At the r2SCAN level, cubic AgAlCr4Se8 in F-43m (at 600 K) shows a frequency below which phonons contribute 50% of κL of 29 cm^-1 and a frequency below which phonons contribute 90% of κL of 95 cm^-1.
According to r2SCAN, rhombohedral Ba3(AsO4)2 (barium arsenate) in R-3m (at 300 K) has a phonon thermal conductivity (κph) of 1.4 W/m-K, a phonon thermal conductivity of the isotopically pure crystal of 1.4 W/m-K, a κL at 100 nm grain size of 1.2 W/m-K, a lattice thermal diffusivity of 0.70 mm²/s, a CV of 2.06 MJ/(m³ K) and a heat-capacity-weighted anharmonic phonon linewidth as a percentage of frequency of 4.9.
According to HSE06 + spin-orbit coupling, monoclinic HfS4Ti in C2/m has an intrinsic electrical conductivity divided by the relaxation time at 600 K of 0.00031 ×10¹⁸ per Ω m s and an intrinsic electrical conductivity divided by the relaxation time at 900 K of 0.021 ×10¹⁸ per Ω m s.
According to r2SCAN and HSE06, triclinic Gd3La5O12 in P1 has a largest ωLO among the polar modes of 571 cm^-1.